{"formula": "quartz (silica)", "sg": "P3_221", "case": "V_O, charge +1, spin 1/2, about C1 symmetry, nucleus: O with 2 Si at 1.61 Å, 3.58 Å from the atom with the most spin", "xc": "DFT-HSE06", "remark": "this charge is never the stable one", "isotropic hyperfine interaction with the oxygen-17 nucleus [MHz]": -3.25, "¹⁷O anisotropic hfi parameter (A∥ − a)/2 [MHz]": -0.68, "¹⁷O quadrupolar coupling constant C_Q [MHz]": -5.41, "EFG asymmetry (V_xx − V_yy)/V_zz": 0.22, "net unpaired spin inside the atomic Voronoi polyhedron [electrons]": 0.010, "p-projected spin magnetization within the atom's PAW sphere [electrons]": 0.002}
{"formula": "monoclinic hafnium oxide", "sg": "P2_1/c", "case": "Mo_i, charge -3, spin 1/2, about C1 symmetry, nucleus: O with 4 Hf at 2.17 to 2.28 Å and 1 Mo at 2.23 Å, 2.23 Å from the atom with the most spin", "xc": "r2SCAN on HSE06 geometries", "remark": "this charge is never the stable one; in a test radical the isotropic part was over 25% off the all-electron value", "isotropic hyperfine interaction with the oxygen-17 nucleus [MHz]": -48.9, "¹⁷O anisotropic hfi parameter (A∥ − a)/2 [MHz]": -4.14}
{"formula": "θ-alumina", "case": "N_O, charge 0, spin 1/2, on the O site with 3 Al at a mean 1.79 Å, about Cs symmetry, nucleus: O with 3 Al at 1.76 to 1.88 Å, 2.61 Å from the atom with the most spin", "xc": "DFT-HSE06", "isotropic hyperfine interaction with the oxygen-17 nucleus [MHz]": -22.1, "¹⁷O anisotropic hfi parameter (A∥ − a)/2 [MHz]": -9.57, "¹⁷O quadrupolar coupling constant C_Q [MHz]": 3.13, "EFG asymmetry (V_xx − V_yy)/V_zz": 0.38, "net unpaired spin inside the atomic Voronoi polyhedron [electrons]": 0.054, "site-projected net spin of s character (PAW sphere) [electrons]": 0.003}